Calculations on Yb4YO(BO3)3 [Cm] with r2SCAN meta-GGA yield a ⟨V_Bader⟩(Yb) of 14.6 Å^3, a ⟨V_Bader⟩(Y) of 13.0 Å^3, a ⟨V_Bader⟩(B) of 1.7 Å^3 and a ⟨V_Bader⟩(O) of 14.9 Å^3. With r2SCAN meta-GGA, we obtain for Ca1 Mg9 Sr2 [R3̄m] a ⟨V_Bader⟩(Sr) of 24.1 Å^3, a ⟨V_Bader⟩(Ca) of 19.1 Å^3 and a ⟨V_Bader⟩(Mg) of 31.1 Å^3.